Calculated properties

| formula | symmetry | method | high-frequency relative permittivity | lowest zone-centre optical mode frequency [cm⁻¹] | highest Γ-point phonon frequency including LO–TO splitting [cm⁻¹] |
|---|---|---|---|---|---|
| SrNb2O6 | Pnma | r2SCANh | 4.61 | -62 | 897 |
| Cs2AgNbS4 | Fddd | HSEsol | 3.81 | 10 | 455 |